Simulation summary

When MgHg2ZnSe4 [R3m] (+2.4% uniaxial strain along [0001]) is calculated with r²SCAN, the volume is 27.2 Å³/atom. We ran PET-OMAD-S (machine-learned potential) on orthorhombic BaH₂ and found that its bulk modulus is 29 GPa. We ran HSE06 on tetragonal ScZrRuCo [P4mm, #99] (+2.4% biaxial strain in the (100) plane) and found that its volume is 16.7 Å³/atom. We ran PBEsol on tetragonal MnAg₂SnTe₄ [I4̄2m, #121] and found that its magnetic moment is 0.56 μB/atom. When trigonal HfTi₂SiC₄ [P3m1, #156] (-0.8% biaxial strain in the (0001) plane) is calculated with HSE06, the theoretical smallest direct gap is 1.570 eV. We ran PBEsol on tetragonal BeCdO₂ [I4̄2d, #122] and found that its lowest optical phonon at the zone centre (negative if imaginary) is 118.7 cm⁻¹, its mean lattice thermal conductivity at 300 K is 8.944 W/(m K), its lattice thermal conductivity across the c axis at 300 K is 9.315 W/(m K), its lattice thermal conductivity along the c axis at 300 K is 8.201 W/(m K) and its mean lattice thermal conductivity at 300 K with a single isotope of each element is 9.152 W/(m K). We ran r²SCAN on LaAgCdP2 [P3m1] (on the lattice of LaAgCdAs2) and found that its mean distance to the nearest neighbour is 2.764 Å and its mean distance from the P site to its 7 nearest neighbours is 2.886 Å. We ran MACE-MPA-0 (machine-learned potential) on orthorhombic Y₂AgSn [Amm2, #38] and found that its lowest optical phonon at the zone centre (negative if imaginary) is 63.34 cm⁻¹.